Calculated properties

We ran SOGGA on a neutral In monovacancy in Pt5In [No. 12] (36-atom supercell, In-rich conditions) (remark: doubtful: it includes the strain energy of another functional's geometry) and found that its energy of formation is 3.28 eV.
When a neutral Sc self-interstitial in Sc6GeSe2S3 [No. 12] (supercell size: 36 atoms) is calculated with OFR2, the DOS near EF (about ±0.4 eV) is 0.501 states/eV per atom.
We ran HSE12s on a neutral Ag monovacancy (site 2 of 3) in Ni6AuAg3In2 [No. 156] (supercell size: 36 atoms) and found that its DOS near EF (about ±0.4 eV) is 0.459 states/eV per atom.
When SrCa3Zn2 [No. 123] is calculated with r2SCAN, the mean atomic volume is 32.0 Å^3/atom.